Task: estimate the DFT (r2SCAN) result for RbNbO(SO4)2 (space group Pnma).
Answer: calculated band gap 3.42 eV

Q: What does DFT (r2SCAN) give for AgInGa6 intermetallic (space group No. 25)?
A: The volume per atom is 19.1 A^3/atom.

Q: What does DFT (r2SCAN) give for CrPdPt6 intermetallic (space group No. 123)?
A: The elastic stiffness C11 is 326 GPa, the elastic stiffness C12 is 205 GPa, the elastic stiffness C13 is 200 GPa, the elastic stiffness C33 is 324 GPa, the elastic stiffness C44 is 85.4 GPa and the elastic stiffness C66 is 105 GPa.

Task: estimate the r²SCAN shifted to the HSE06 gap+SOC result for Cs2MgI2Br2 (space group I4/mmm).
Answer: lowest photon energy with direct absorption coefficient α_dir ≥ 1 μm⁻¹ 4.13 eV, calculated onset–gap separation (E_onset − E_gap) 0.30 eV, lowest photon energy with direct absorption coefficient α_dir ≥ 10 μm⁻¹ 5.38 eV, optical absorption coefficient for vertical transitions at a wavelength of 589 nm 0.00 per μm and ideal solar cell efficiency for a 0.5 μm thick absorber with direct absorption only 0.0 %

Q: What does DFT (r2SCAN) give for La2NiGeN (space group P21/m)?
A: The elastic stiffness C11 is 116 GPa, the elastic stiffness C12 is 74.4 GPa, the elastic stiffness C13 is 55.2 GPa, the elastic stiffness C22 is 137 GPa, the elastic stiffness C23 is 74.7 GPa and the elastic stiffness C33 is 140 GPa.

Task: estimate the DFT (r2SCAN) result for Fe4Pd5Pt4 intermetallic (space group No. 87) (remark: metallic, and in good metals electrons carry most of the heat).
Answer: B/G 2.81, compressional wave velocity 4.70 km s⁻¹, transverse acoustic velocity 2.31 km s⁻¹, v_m 2.59 km s⁻¹, Θ_D 317 K and minimum lattice thermal conductivity 0.88 W/m·K

Task: estimate the r²SCAN+rVV10 result for rubidium cadmium bromide (Rb4CdBr6) (space group No. 167).
Answer: average Bader volume of Rb 28.4 Å3, average Bader volume of Cd 17.1 Å3 and average Bader volume of Br 41.0 Å3

Q: What does DFT (r2SCAN) give for Ba3SrCa2 intermetallic (space group No. 123)?
A: The elastic stiffness C11 is 11.8 GPa, the elastic stiffness C12 is 10.0 GPa, the elastic stiffness C13 is 9.6 GPa, the elastic stiffness C33 is 11.2 GPa, the elastic stiffness C44 is 8.7 GPa and the elastic stiffness C66 is 10.7 GPa.

Q: What does DFT (r2SCAN) give for La3RuTl intermetallic (space group No. 176)?
A: The V_zz(La) is 6.42 ×10²¹ V/m², the La-site field-gradient asymmetry parameter is 0.53, the abs(C_Q) for La is 32.0 MHz, the highest nuclear quadrupole resonance frequency of lanthanum is 6.65 MHz, the V_zz(Ru) is -17.0 ×10²¹ V/m² and the Ru-site field-gradient asymmetry parameter is 0.00.

Task: estimate the DFT (r2SCAN) result for neodymium iridium germanide (NdIrGe2) (space group No. 71).
Answer: elastic stiffness C44 71.5 GPa, elastic stiffness C55 46.0 GPa and elastic stiffness C66 68.0 GPa

Task: estimate the r²SCAN+rVV10 result for radium hafnium selenide (RaHfSe3) (space group No. 12).
Answer: V_zz(Ra) 11.2 ×10²¹ V/m² and Ra-site field-gradient asymmetry parameter 0.35

Task: estimate the DFT (r2SCAN) result for sodium platinum plutonium sulfide (Na3PtPu3S8) (space group No. 166).
Answer: Pt local moment 0.09 μB and Pu local moment 4.70 μB